DFT results

According to r2SCAN, Pb5MgTeSe3S2 (space group I4mm, tetragonal) has a mean atomic volume of 28.4 Å3/atom.

According to PBEsol, a (11-20)-oriented surface of titanium iron antimonide Ti2Fe3Sb2 (space group R3m, rhombohedral) (8.3 Å film) has a workfunction of 4.15 eV.

According to PBEsol, a (100)-oriented surface of LaIrAuGa2 intermetallic (space group P4/nmm, tetragonal) (8.6 Å film) has a theoretical bandgap energy of 0.00 eV.

According to rev-vdW-DF2, a (10-10)-oriented surface of In2Au2Sn intermetallic (space group P-3m1, trigonal) (11.9 Å film) (remark: doubtful: it includes the strain energy of another functional's geometry) has a surface formation energy of 0.86 J m⁻².

According to mBEEF, yttrium incorporated on the scandium sublattice (6-fold site) in scandium chloride Sc7Cl12 (space group R-3, rhombohedral) (1 in 14) (remark: doubtful: it includes the strain energy of another functional's geometry) has a substitution energy E_sub of -0.42 eV.

According to r2SCAN, Cd3Zn2S3Te2 (space group I-4m2, tetragonal) has an average electron effective mass of 0.13 m_0.

At the PBEsol level, Pd2AuCu3 intermetallic (space group P4/mmm, tetragonal) shows a mean atomic volume of 13.3 Å3/atom.

According to PET-OMat-S (machine-learned potential), antimony incorporated on the silicon sublattice (site 3 of 5) in vanadium cobalt nickel silicide VCoNi3Si7 (space group Amm2, orthorhombic) (1 in 14) has a substitution energy E_sub of 1.52 eV.

At the PBEsol level, ZrNb2N (space group P4/nmm) shows a heat of formation of -0.92 eV atom⁻¹.

According to HSE06, a (11-20)-oriented In2Al2BAs5 surface (space group R3m, rhombohedral) (6.0 Å film) (remark: doubtful: it includes the strain energy of another functional's geometry) has a surface formation energy of 0.44 J m⁻².

According to r2SCAN, zinc incorporated on the silver sublattice in strontium silver gallium germanide SrAg2GaGe (space group I4mm, tetragonal) (1 in 10) has a D(E) averaged from about 0.4 eV below to about 0.4 eV above EF of 0.360 states/eV per atom.

According to rigid-ion Morse (force field), the barium magnesium oxide BaMgO2 (space group P4/nmm, tetragonal) has a mean atomic volume of 15.2 Å3/atom.

At the MACE-MPA-0 (machine-learned potential) level, Sc2In2TeSe3 (space group R3m, rhombohedral) shows a mean atomic volume of 27.3 Å3/atom.

According to r2SCAN+D3(BJ), the (001) surface of CaLaSi2 (space group Cmcm) (6.6 Å film) has a surface formation energy of 1.12 J m⁻².

At the PBEsol+SOC level, Cs2UBr6 (space group Fm-3m) shows a magnetic moment of 0.18 μB/atom.

According to r2SCAN, a (11-20)-oriented Hf2TaC2N surface (space group P3m1, trigonal) (4.8 Å film) has a workfunction of 3.67 eV.

At the r2SCAN+rVV10 level, a neutral missing strontium atom in SrRhGeSi2 (space group I4mm, tetragonal) (25-atom cell, from the pure elements) shows a ΔEf of 3.98 eV.

At the MACE-MPA-0 (machine-learned potential) level, Mn3Fe2Co2 (space group R-3m) shows a second-order elastic constant C44 of 73.00 GPa, a Voigt-Reuss-Hill Poisson ratio ν_VRH of 0.256, a longitudinal acoustic velocity (polycrystalline average) of 5.341 km/s, a polycrystalline shear wave velocity of 3.058 km/s and a Debye temperature ΘD from the average sound velocity of 459.1 K.

According to HSE06, neutral hydrogen in an interstitial position in CaCu2Al intermetallic (space group R-3m, rhombohedral) (32-atom cell) has a D(E) averaged from about 0.4 eV below to about 0.4 eV above EF of 0.343 states/eV per atom.

According to SOGGA, Ni6Co8AlRu intermetallic (space group I4/mmm, tetragonal) has a magnetic moment of 0.93 μB/atom.

According to r2SCAN+SOC, Pd7In3 intermetallic (space group C2/m, monoclinic) has a theoretical bandgap energy of 0.00 eV.

At the PBEsol level, Ir4Co intermetallic (space group R-3m, rhombohedral) shows a compression modulus of 349 GPa.

At the HSE06 level, In7P5As2 (space group P1, triclinic) shows a theoretical widest gap in the density of states around EF of 1.052 eV and a theoretical ε(lowest unoccupied) − ε(highest occupied) of 1.052 eV.

At the LDA level, Ca3Pd2In3Ge (space group P31m) shows a D(E) averaged from about 0.4 eV below to about 0.4 eV above EF of 0.415 states/eV per atom.